{"formula": "triclinic K4FeSb3S8", "sg": "P-1", "xc": "r2SCAN+rVV10", "shear elastic modulus [GPa]": 8, "E [GPa]": 21}
{"formula": "orthorhombic Tl11Sr12AuBr24Cl12", "sg": "Imm2", "xc": "r2SCAN+rVV10", "shear elastic modulus [GPa]": 9, "E [GPa]": 23}
{"formula": "hexagonal Ta5B2C4", "sg": "P6_3/mmc", "xc": "DFT-r2SCAN", "shear elastic modulus [GPa]": 215, "E [GPa]": 532}
{"formula": "hexagonal NaLaY6Zr2N10", "sg": "P-6m2", "xc": "DFT-r2SCAN", "shear elastic modulus [GPa]": 83.1, "E [GPa]": 210}
{"formula": "monoclinic ordered Rb0.25Na0.25Li1.5Si2O5", "sg": "P2/m", "xc": "r2SCAN+rVV10", "shear elastic modulus [GPa]": 22, "E [GPa]": 59}
{"formula": "cubic intermetallic SrBi3", "sg": "Pm-3m", "xc": "DFT-r2SCAN", "shear elastic modulus [GPa]": 13, "E [GPa]": 35}
{"formula": "monoclinic disodium ditungstate", "sg": "P2_1/c", "xc": "DFT-r2SCAN", "shear elastic modulus [GPa]": 27, "E [GPa]": 68}
{"formula": "triclinic CsSr3Nb8O16 (cesium strontium niobium oxide)", "sg": "P-1", "xc": "DFT-r2SCAN", "shear elastic modulus [GPa]": 54, "E [GPa]": 143}
{"formula": "triclinic ordered Cs0.5Rb0.5Zn4SbTe3O16", "sg": "P-1", "xc": "DFT-r2SCAN", "shear elastic modulus [GPa]": 42, "E [GPa]": 110}
{"formula": "RbGaSe2", "sg": "C2/c", "xc": "r2SCAN+rVV10", "shear elastic modulus [GPa]": 14, "E [GPa]": 36}
{"formula": "Pt2SbTe3", "sg": "P-3m1", "xc": "DFT-r2SCAN", "shear elastic modulus [GPa]": 29, "E [GPa]": 75}
{"formula": "cubic CoRu15Si16 (cobalt ruthenium silicide)", "sg": "Fm-3m", "xc": "DFT-r2SCAN", "shear elastic modulus [GPa]": 106, "E [GPa]": 281}
{"formula": "rhombohedral GdIn13Se21 (gadolinium indium selenide)", "sg": "R3", "xc": "r2SCAN+rVV10", "shear elastic modulus [GPa]": 15, "E [GPa]": 39}
{"formula": "rhombohedral Hg2Pt3S8 (mercury platinum sulfide)", "sg": "R-3m", "xc": "DFT-r2SCAN", "shear elastic modulus [GPa]": 20, "E [GPa]": 52}
{"formula": "rhombohedral LiAgF6 (lithium silver fluoride)", "sg": "R-3", "xc": "r2SCAN+rVV10", "shear elastic modulus [GPa]": 22, "E [GPa]": 53}
{"formula": "tetragonal LiTcP (lithium technetium phosphide)", "sg": "P4/nmm", "xc": "DFT-r2SCAN", "shear elastic modulus [GPa]": 41, "E [GPa]": 107}
{"formula": "Ni3CoTe8", "sg": "P-3m1", "xc": "DFT-r2SCAN", "shear elastic modulus [GPa]": 18, "E [GPa]": 46}
{"formula": "triclinic Ba6Mo5O20(BO3)", "sg": "P-1", "xc": "r2SCAN+U", "shear elastic modulus [GPa]": 22, "E [GPa]": 58}
{"formula": "tetragonal molybdic anhydride", "sg": "P-42_1c", "xc": "r2SCAN+U", "shear elastic modulus [GPa]": 31, "E [GPa]": 73}
{"formula": "rhombohedral intermetallic Fe4Ni5Al10", "sg": "R-3m", "xc": "DFT-r2SCAN", "shear elastic modulus [GPa]": 116, "E [GPa]": 270}
{"formula": "ZrSi2", "sg": "Cmcm", "xc": "DFT-r2SCAN", "shear elastic modulus [GPa]": 101, "E [GPa]": 240, "experiment": "Young's modulus 262.82 GPa (293 K)"}
{"formula": "monoclinic copper(II) metavanadate", "sg": "C2/c", "xc": "r2SCAN+U", "shear elastic modulus [GPa]": 16, "E [GPa]": 37}
{"formula": "tetragonal intermetallic FeCo3Ga4", "sg": "P4/mmm", "xc": "DFT-r2SCAN", "shear elastic modulus [GPa]": 85, "E [GPa]": 216}
{"formula": "tetragonal CdInAlSnN4", "sg": "I-4", "xc": "DFT-r2SCAN", "shear elastic modulus [GPa]": 67, "E [GPa]": 176}